Calculated properties

At the r2SCAN+rVV10 level, cubic rocksalt (B1) AlN with 16.7% lutetium substitution on the cation sublattice (zero pressure, one Al40Lu8N48 SQS) shows a mean Bader charge on Al atoms of 2.53 e, a mean Bader charge on Lu atoms of 1.94 e and a mean Bader charge on N atoms of -2.43 e.
According to DFT-r2SCAN, cubic SiC (3C, F-43m) doped with 7.6×10²⁰ cm⁻³ P (1.56% of the C sites) (periodic dopants in charge state q = 0, undoped lattice parameters from r2SCAN, w/o SOC) (remark: not checked against measurements) has a relative band velocity at EF (doped/undoped, with the dopant-array band-folding correction) of 1, a Fermi-surface spectral weight of the unfolded band of 95 %, a site-projected band weight on P (Fermi surface) of 1.9 % and a Fermi-surface band character from the original atom on the dopant site, before substitution of 0.4 %.